First-principles data

Formula	Space group	Case	Method	Remark	Result
VNi$_{2}$Zn	P4/mmm	-	mBEEF	-	computed band gap 0.00 eV
CoPd3Ni4	Pm	neutral Pd vacancy (next to 7 Ni and 5 Pd), 32-atom cell, from the pure elements	DFT (PBEsol)	-	formation energy E$_{f}$ 1.58 eV
Ti$_{3}$MoRh$_{2}$	P$\bar{3}$m1	Ru on the Rh site (next to 8 Ti), 1 in 12	DFT (PBEsol)	-	substitution energy 0.25 eV
HfNi$_{9}$Si$_{2}$	P4/mmm	neutral vacant Hf site, 48-atom cell, from the pure elements	PET-OMat-S (machine-learned potential)	-	formation energy E$_{f}$ 3.92 eV
Tl$_{2}$ZrF$_{6}$(10$\bar{1}$0) surface	P$\bar{3}$m1	10.5 Å film	DFT (r2SCAN)	-	conduction band minimum below the vacuum level 1.85 eV
MgAgSn	I4/mmm	neutral Mg vacancy, 30-atom cell, from the pure elements	DFT (LDA)	doubtful: it includes the strain energy of another functional's geometry	formation energy E$_{f}$ 1.26 eV
TaRu$_{2}$RhAl$_{2}$	P4mm	neutral vacant Ru site (site 4 of 4), 48-atom cell, from the pure elements	DFT (r2SCAN)	doubtful	formation energy E$_{f}$ 1.57 eV
Ba$_{4}$P$_{2}$S	I4$_{1}$/amd	Sb on the P site, 1 in 8	hybrid DFT (HSE06)	doubtful: it includes the strain energy of another functional's geometry	substitution energy 0.24 eV
Cu$_{2}$SnTe$_{3}$(010) surface	Imm2	6.4 Å film	DFT (r2SCAN)	-	specific surface energy 0.31 J/m2
barium chromate(VI) (BaCrO$_{4}$)	Cmcm	(001) surface plane, 15.9 Å film	TASK	-	conduction band minimum below the vacuum level 4.02 eV
Au$_{2}$Pd$_{3}$Sn$_{2}$	C2/m	Ga on the Au site, 1 in 8	DFT (PBEsol)	-	substitution energy -0.31 eV
NaCrSe$_{2}$	R3m	-	DFT (LDA)	doubtful: it includes the strain energy of another functional's geometry	formation energy per atom -0.73 eV atom⁻¹
Na$_{3}$LiCa$_{4}$Tl$_{4}$Sn$_{4}$	P$\bar{4}$3m	-	sX-LDA	doubtful: the gap is so narrow that the bands may be crossed or inverted	computed band gap 0.10 eV
MnP-type nickel monosilicide(001) surface	Pnma	8.3 Å film	DFT (r2SCAN)	-	mean nearest-neighbour distance 2.254 Å; film thickness t from the outermost nuclear positions 6.859 Å; smallest interatomic separation 2.218 Å
CsNaTiO3	Cmcm	Br substituting for O (6-fold site), 1 in 24	r2SCAN+rVV10	doubtful: it relaxed to a cell whose proportions differ from the given one's by over 8%	net magnetic moment of the simulation cell (spin only) 1 Bohr magnetons; maximum site-projected spin moment 0.576 Bohr magnetons
Au$_{5}$Zn$_{2}$(001) surface	C2/c	3.7 Å film	DFT (r2SCAN)	-	mean nearest-neighbour distance 2.572 Å; film thickness t from the outermost nuclear positions 2.430 Å; smallest interatomic separation 2.535 Å